{"formula": "SiHI2 adsorbed on Si-terminated IrSi(011) (axes b < a < c) precovered with 8.9 Cl per nm²", "case": "1.57 nm² cell", "xc": "rev-vdW-DF2", "d(Si_ads–Ir_surf), shortest [Å]": 2.32, "d(H_ads–Ir_surf), shortest [Å]": 1.64, "d(I_ads–Ir_surf), shortest [Å]": 2.69, "longest I–Si bond in the adsorbed species [Å]": 2.75, "d(Si–H) in the adsorbate [Å]": 1.85}